Q: What does SCAN give for C4H8N2O3 (P2_1) (under an applied pressure of 1 GPa)?
A: The mean electron mass is 2.67 electron masses.